Q: What does rev-vdW-DF2 give for Al(EtCp)(CH3) adsorbed on Al-terminated Ni2Al3(10-11) (remark: an adsorbate's ring lies on the surface, and has nearly left its metal)?
A: The minimum Al-Al bond length between adsorbate and surface is 2.56 angstrom, the shortest C-Al distance (adsorbate C, surface Al) is 2.03 angstrom, the largest Al-C bond length inside the adsorbate is 2.11 angstrom and the r_max(C–C), adsorbate-internal bonds is 1.56 angstrom.